optB88-vdW//rev-vdW-DF2 gives Mo(NH)F* → Mo(HF)N* on the Mo/N-terminated β-Mo2N(001) surface (remark: this method puts whole depositions too far uphill) a Δ_rE for separately adsorbed species of 2.08 eV.
LAK + Boltzmann transport with a constant mean free path gives YOsB2 [Pnma] (r2SCAN structure, axes b < a < c) (remark: the same calculation in r2SCAN missed its lab check; a component's sign depends on the scattering that is assumed) an initial slope dρ_H/dB of the ordinary Hall resistivity for B ∥ a at 295 K (negative if electron-like) of -12.0 ×10⁻¹⁰ m³/C, a 295 K ordinary Hall coeff. (low field, B along b, − for electrons, + for holes) of 8.73 ×10⁻¹⁰ m³/C, an ordinary Hall resistivity per unit field ρ_H/B at 295 K for weak B along c (negative for electron-like conduction) of -0.160 ×10⁻¹⁰ m³/C and an ordinary R_H at 295 K (low-field limit, directional average, negative if electron-like) of -1.15 ×10⁻¹⁰ m³/C.
r2SCAN with HSE06 band edges predicts that interstitial Ru in ferroelectric LiNbO3 [R3c, #161] (remark: a lower state may be missing; an unsure finite-size correction; a charge may not be stable; the guest may have taken a host atom's site; such peaks were too low in GaN) has a peak photon energy emitted if hole capture by the +3 charge state is radiative of 1.74 eV.
DFT-r2SCAN predicts that an O atom (bonded to 2 In and 2 Zn; 3.02 Å from the defect) at an O vacancy holding two H (charge +2; as one H on metal and a hydroxyl; the missing O was bonded to 1 In, 1 Ga and 1 Zn; nearest metals Zn at 1.9 Å, Ga at 2.0 Å, In at 2.5 Å, Ga at 2.7 Å and Ga at 3.1 Å) in amorphous InGaZnO4 (remark: not checked against measurements; a learned potential made the glass; without the cell's charged background, about 0.2 eV higher per unit of positive charge; with the core hole its sign may differ) has a ΔE_B(O 1s, initial state) with respect to the pristine-film O average of -0.30 eV and an initial-state O 1s core-level binding energy shift relative to the same atom in the defect-free structure of 0.13 eV.
r2SCAN+rVV10 predicts that aniline adsorbed on bare wurtzite ZnO(10-10) (coverage 0.75 per nm², intact) has a distortion energy of the surface on adsorption of 0.29 eV, a molecular deformation energy on adsorption of 0.06 eV, an interaction term of the adsorption energy, with adsorbate and surface in their deformed geometries of -2.26 eV and a ΔE_c,nl on adsorption (nonlocal dispersion term) of -0.45 eV.
r2SCAN + T-matrix and Boltzmann transport gives Er at the Si position in 3C-SiC [F-43m, #216] (charge -1, no free-carrier scattering) (remark: this method missed its lab check on dopants that give free carriers; the defect's scattering is probably a little low) a lattice thermal conductivity (LTC) with 1 × 10^17 defects/cm^3 at T = 300 K of 500 W/mK, a phononic thermal conductivity at 300 K with 1 × 10¹⁸ defects per cubic centimeter of 473 W/mK, a lattice thermal conductivity (LTC) with 1 × 10^19 defects/cm^3 at T = 300 K of 367 W/mK and a κ_L at 300 K with 1 × 10²⁰ defects/cm³ of 168 W/mK.
DFT-r2SCAN gives an O atom (bonded to 2 In and 1 Ga; 2.95 Å from the defect) at interstitial H (charge -1; as H on metal; nearest metals Ga at 1.7 Å, Zn at 1.7 Å, In at 3.0 Å, Ga at 3.0 Å and In at 3.2 Å) in amorphous In-Ga-Zn oxide (In:Ga:Zn = 2:2:1) (remark: not checked against measurements; a learned potential made the glass; usually not the lowest form at this charge; includes a lasting rearrangement of the glass; without the cell's charged background, about 0.2 eV higher per unit of positive charge; with the core hole its sign may differ) a ΔE_B(O 1s, initial state) with respect to the pristine-film O average of -0.16 eV and an initial-state O 1s core-level binding energy shift relative to the same atom in the defect-free structure of -0.28 eV.
HSE06-D3(BJ)//r2SCAN+rVV10 gives the reaction O-H* + Hf(MeCp)2Me2 → O-Hf(MeCp)2Me* + CH4 (Hf(MeCp)2Me2 = dimethylbis(methylcyclopentadienyl)hafnium) at a full inhibitor layer of butanethiol (bound by BuSH + OH* → C4H9S* + H2O; 3.3 per nm²) on amorphous HfO2 with 6.7 OH per nm² (1.19 nm² cell) (remark: not checked against measurements; a surface atom is drawn up, over an unknown barrier; an unconfirmed saddle; one patch of a glass that a learned potential made) a TS energy relative to separated reactants of 1.37 eV, a surface reaction barrier starting from the adsorbed state of 2.21 eV and a TS energy on the inhibited surface relative to that on the uninhibited surface, each at its best site of 1.99 eV.
DFT-HSE06 predicts that interstitial Ir in β-Si3N4 [P63/m, #176] (net spin 2 μB at charge +1 and 1 μB at charge 0) has a total mass-weighted distortion ΔQ (+1/0) of 8.08 amu^½ Å and a ΔR_max between charge states +1 and 0 of 0.56 Å.
DFT-PBEsol gives Ga- and Ta-codoped o-Hf0.5Zr0.5O2 (Pca2₁), Ga at 6.25% and Ta at 6.25% of the cation sublattice (stress-free, one quasi-random Hf14Zr14Ga2Ta2O64 cell, single domain, axis 1 the long one and 3 along the polarization as counted from fluorite) (remark: not checked against measurements) a stress-form piezoelectric constant (e33) of -1.57 C m⁻², a stress-form piezoelectric constant (e31) of -2.16 C m⁻², a stress-form piezoelectric constant (e32) of -1.73 C m⁻², a stress-form piezoelectric constant (e15) of -0.34 C m⁻² and a stress-form piezoelectric constant (e24) of 0.81 C m⁻².
r2SCAN+rVV10 gives initially bare Al(111), after adsorbing 10.9 F per nm² (0.83 nm² cell) (remark: a rebuilt layer, which a real surface needn't reach; this method missed its lab check on level shifts) a surface work function of 5.62 eV and a shift in work function (ΔΦ) caused by the surface modification of 1.43 eV.
PBE0-D3(BJ)//ωB97X-D3(BJ) predicts that the gas-phase dissociative ionization e⁻ + ScMe2 → ScMe⁺ + CH3 + 2 e⁻ (remark: not checked against measurements) has a 0 K thermochemical threshold energy of 8.72 eV.
transition-state theory on r2SCAN+rVV10 predicts that the reaction SiHCl3(g) → SiCl3* + H* (dissociative adsorption) at neighbouring atoms of two dimers in one row (bare Si and bare Si) on clean silicon (001) surface with a 2×1 reconstruction (2.36 nm² cell) (remark: this method missed its lab check on barriers; the path was followed in a higher electronic state) has a log10 of the surface reaction rate constant in s⁻¹, starting from the adsorbed state, at 800 °C of 11.1 and a log10 of the surface reaction rate constant in s⁻¹, starting from the adsorbed state, at 1000 °C of 11.3.
HSE06-D3(BJ)//r2SCAN+rVV10 predicts that the reaction MoOCl3* + H2 → MoHOCl2* + HCl on methyl-functionalized amorphous SiO2 representing SiOCH (Si-CH3 density 2.8 nm⁻², OH density 1.4 nm⁻²) after the surface reaction O-H* + MoOCl4 → O-MoOCl3* + HCl (1.45 nm² cell) (remark: not checked against measurements; one patch of a glass that a learned potential made; the reference surface relaxed to a lower form; the slab may have a lower form) has a surface reaction barrier starting from the adsorbed state of 1.20 eV, a TS energy relative to separated reactants of 1.10 eV, a ΔE_r for forming the adsorbed products from the non-interacting reactants of 0.40 eV, a ΔE_rxn (separated reactants → separated products) of 0.64 eV and an E_des of the gaseous product of 0.23 eV.
DLPNO-CCSD(T)/CBS//B3LYP-D4 plus ωB97M-V/SMD solvation predicts that the hydrolytic cleavage in water of the silicon–bromine bond on a halogen-etched silicon surface modeled as a SiH2(SiH3)–Br cluster (3 further explicit waters, in pure water, associative path) (remark: this method missed its lab check) has a ΔG(separated reactants → reactant complex) at 25 °C of 26.3 kJ/mol, a G_rel of the intermediate (adduct, 25 °C, separated reactants as reference) of 17.0 kJ/mol and a Gibbs free energy change from the separated reactants to the product complex at 25 °C of -2.6 kJ/mol.
RPBE predicts that tetragonal WSi2 [I4/mmm, #139] (C11b structure, in hydrostatic tension) has a hydrostatic stress σ_h (tension positive) at 0.8% average linear strain of 4.78 GPa, a hydrostatic stress σ_h (tension positive) at 2% average linear strain of 11.0 GPa, a hydrostatic stress σ_h (tension positive) at 4% average linear strain of 19.1 GPa, a hydrostatic stress σ_h (tension positive) at 6% average linear strain of 24.8 GPa and a hydrostatic stress σ_h (tension positive) at 8% average linear strain of 28.7 GPa.
HSE06 on r2SCAN geometries predicts that an O atom (bonded to 3 In; 3.16 Å from the defect) at an O vacancy holding one H (charge -1; as H on metal; the missing O was bonded to 2 In and 1 Ga; nearest metals In at 1.9 Å, Ga at 2.1 Å, In at 2.3 Å, Zn at 2.7 Å and Zn at 3.2 Å) in In-Ga-Zn oxide (amorphous, 2:1:1 metal atomic ratio) (remark: such values missed their lab check; a learned potential made the glass; it may ionize in a larger cell; metals trap two of the electrons, and in HSE06 such forms are almost never as stable as charge +1) has an electric quadrupole coupling constant C_Q of the O-17 nucleus of 5.84 MHz.
transition-state theory on r2SCAN+rVV10 predicts that the reaction Si(OH)(OtBu)3 → C12H27O4Si* + H* (by C-H scission; Si(OH)(OtBu)3 = tris(tert-butoxy)(hydroxy)silane) on pristine W(110) (1.13 nm² cell, gas at 10 Pa) (remark: this method missed its lab check on sticking probabilities; crowded by its periodic images; the adsorbed molecule has a nearly broken bond; with estimated vibrations) has an activation energy of the reaction from the adsorbed state, from the local Arrhenius slope at 250 °C of 0.43 eV, a log10 of the pre-exponential factor for the reaction from the adsorbed state in s⁻¹ at 250 °C of 12.8 and a log10 k_fwd (k_fwd in s⁻¹, adsorbed reactant) at 250 °C of 8.6.
TASK gives near-interface Si dangling bond (back bonds: 2 Si, 1 O) in a ZrO2/SiO2/Si(001) stack (0.6 Å into the Si from interface 1, the upper (001) face of Si against SiO2) (remark: one site in one model; one charge is only metastable; the same calculation in HSE06 failed its lab check) an ε(0/-1) − E_VBM, Si of 1.27 eV.
RPBE//rev-vdW-DF2 predicts that atomic F adsorbed on Si-terminated MnP-type RhSi(011) (axes b < a < c) (remark: the same calculation in rev-vdW-DF2 missed its lab check on binding energies) has an adsorption free energy in the harmonic approximation at 200 °C and 10 Pa of -4.07 eV, an adsorption free energy in the harmonic approximation at 300 °C and 10 Pa of -3.86 eV and an adsorption free energy in the harmonic approximation at 400 °C and 10 Pa of -3.65 eV.
harmonic transition-state theory on rev-vdW-DF2 gives CH3CH_ads → CH2CH_ads + H_ads on aluminum-terminated theta-phase CuAl2(001) (remark: this method missed its lab check on barriers) a 200 °C forward rate constant, log10(k/s⁻¹) of -1.1, a 300 °C forward rate constant, log10(k/s⁻¹) of 1.3, a 400 °C forward rate constant, log10(k/s⁻¹) of 2.9 and a log10 k_b (s⁻¹ per site, unit coverages) at 300 °C of 2.5.
RPBE//r2SCAN+rVV10 gives pentakis(dimethylamido)tantalum adsorbed on bare Ru(0001) (1.01 nm² cell) (remark: not checked against measurements) an energy of molecular adsorption, with negative values meaning bound of 2.46 eV.
HSE06-D3//r2SCAN+rVV10 predicts that AlMeCl2 adsorbed on bare anatase TiO2(101) (coverage 0.86 per nm², intact) (remark: not checked against measurements; counts from the monomer, though the vapour can be largely dimers) has an E_ads (negative for stable adsorption) of -2.70 eV.
r2SCAN+rVV10 gives the reaction Na-O + H2O → Na-OH + H-O of one molecule with one Na-O bond in amorphous Na2Si2O5 (at one 2.48 Å bond picked for a low transition state, with the attacked Na bonded to 4 O, and the leaving O to 1 Si and 3 Na at angles of 96°, 120° and 121° to the bond) (remark: barely checked against measurements; a learned potential made the glass; other bonds change too; probably about 0.2 eV too low, to judge by coupled cluster on molecules; the search is unsure in glasses with a metal; leaves out any barrier to the bond's final parting) an activation barrier ΔE‡ referenced to the molecule's most stable precursor state at the bond of 0.53 eV.